DFT results

Q: What does LAK on r²SCAN geometries give for a Zn atom (bonded to 4 O; 2.67 Å from the defect) at an O vacancy holding one H (charge +1; as H on metal; the missing O was bonded to 1 In and 4 Zn; nearest metals Zn at 1.8 Å, Zn at 2.2 Å, In at 2.2 Å, Zn at 2.6 Å and Zn at 2.7 Å) in amorphous InZnO_x (In/Zn = 1/5) (remark: such values missed their lab check; a learned potential made the glass)?
A: The C_Q (e²qQ/h) of ⁶⁷Zn is -16.6 MHz.

Task: estimate the DFT (r2SCAN) result for a Zn atom (bonded to 5 O; 3.97 Å from the defect) at interstitial H (charge -1; as H on metal; nearest metals Zn at 1.7 Å, In at 1.9 Å, Zn at 2.4 Å, In at 3.1 Å and Ga at 3.5 Å) in amorphous InGaZnO$_{4}$ (a-InGaZnO$_{4}$) (remark: such values missed their lab check; a learned potential made the glass; usually not the lowest form at this charge).
Answer: C_Q (e²qQ/h) of ⁶⁷Zn 21.3 MHz and EFG tensor asymmetry 0.52

Task: estimate the DFT (r2SCAN) result for a Zn atom (bonded to 4 O; 2.95 Å from the defect) at interstitial H (charge -1; as H on metal; nearest metals Ga at 1.6 Å, Zn at 2.0 Å, Zn at 2.8 Å, Zn at 2.9 Å and Zn at 3.1 Å) in amorphous Ga-Zn oxide (Ga:Zn = 1:5) (remark: such values missed their lab check; a learned potential made the glass; usually not the lowest form at this charge; includes a lasting rearrangement of the glass).
Answer: C_Q (e²qQ/h) of ⁶⁷Zn -9.3 MHz and EFG tensor asymmetry 0.49

Task: estimate the HSE06 on r²SCAN geometries result for a Zn atom (bonded to 3 O and 1 H; to 4 O without the defect; 1.74 Å from the defect) at an O vacancy holding one H (charge +1; as H on metal; the missing O was bonded to 1 Ga and 2 Zn; nearest metals Ga at 1.8 Å, Zn at 1.9 Å, Zn at 2.3 Å, Zn at 2.6 Å and Ga at 3.3 Å) in a-InGaZnO (In:Ga:Zn = 1:3:6) (remark: such values missed their lab check; a learned potential made the glass).
Answer: C_Q (e²qQ/h) of ⁶⁷Zn -28.3 MHz

Task: estimate the r²SCAN with semicore states result for a Zn atom (bonded to 4 O at 1.94 to 1.99 Å) (the higher in coupling of 2 such) in a-InGaZnO (In:Ga:Zn = 1:1:4) (quenched sample no. 3, free of defects) (remark: such values missed their lab check; a learned potential made the glass).
Answer: C_Q (e²qQ/h) of ⁶⁷Zn 16.0 MHz

Q: What does LAK on r²SCAN geometries give for a Zn atom (bonded to 4 O at 1.93 to 2.03 Å) in a-InGaZnO (In:Ga:Zn = 5:1:6) (quenched sample no. 1, free of defects) (remark: such values missed their lab check; a learned potential made the glass)?
A: The C_Q (e²qQ/h) of ⁶⁷Zn is -14.1 MHz.

Task: estimate the HSE06 on r²SCAN geometries result for a Zn atom (bonded to 4 O; 3.85 Å from the defect) at interstitial H (charge +1; as a hydroxyl; nearest metals In at 2.5 Å, In at 2.7 Å, In at 2.7 Å, Zn at 2.8 Å and Zn at 2.9 Å) in amorphous InZnO_x (In/Zn = 1/1) (remark: such values missed their lab check; a learned potential made the glass; includes a lasting rearrangement of the glass).
Answer: C_Q (e²qQ/h) of ⁶⁷Zn 11.8 MHz

Q: What does LAK on r²SCAN geometries give for a Zn atom (bonded to 4 O; 2.95 Å from the defect) at an O vacancy holding two H (charge 0; as two H on metals; the missing O was bonded to 2 In and 2 Zn; nearest metals Zn at 1.8 Å, In at 2.2 Å, In at 2.4 Å, Zn at 3.0 Å and Ga at 3.4 Å) in a-InGaZnO (In:Ga:Zn = 1:1:2) (remark: such values missed their lab check; a learned potential made the glass)?
A: The C_Q (e²qQ/h) of ⁶⁷Zn is 38.9 MHz.

Q: What does DFT (r2SCAN) give for a Zn atom (bonded to 4 O at 1.89 to 2.00 Å) in amorphous In-Ga-Zn oxide (In:Ga:Zn = 4:2:3) (defect-free, quenched sample 4) (remark: such values missed their lab check; a learned potential made the glass)?
A: The C_Q (e²qQ/h) of ⁶⁷Zn is 36.4 MHz and the EFG tensor asymmetry is 0.26.

Q: What does HSE06 on r²SCAN geometries give for a Zn atom (bonded to 4 O at 1.92 to 2.01 Å) in amorphous InZnO_x (In/Zn = 1/3) (quenched sample no. 3, free of defects) (remark: such values missed their lab check; a learned potential made the glass; the sign means little, as η is near 1)?
A: The C_Q (e²qQ/h) of ⁶⁷Zn is 14.1 MHz.

Q: What does DFT (r2SCAN) give for a Zn atom (bonded to 4 O; 2.56 Å from the defect) at interstitial H (charge +1; as a hydroxyl; nearest metals Ga at 2.5 Å, Zn at 2.6 Å, In at 2.7 Å, Zn at 2.8 Å and In at 3.0 Å) in a-InGaZnO (In:Ga:Zn = 2:1:1) (remark: such values missed their lab check; a learned potential made the glass; includes a lasting rearrangement of the glass)?
A: The C_Q (e²qQ/h) of ⁶⁷Zn is 31.6 MHz and the EFG tensor asymmetry is 0.48.